Computed values

anticotunnite Li2O, under 16 GPa by LAK (remark: doubtful) -> mean electron mass 1.16 m_e
orthorhombic CoIr5 (#38), ↑↓↑↓ spin order by PBEsol -> density of states within about 0.4 eV of the Fermi level 1.315 states/eV per atom, largest spin moment on one atom 0.961 μB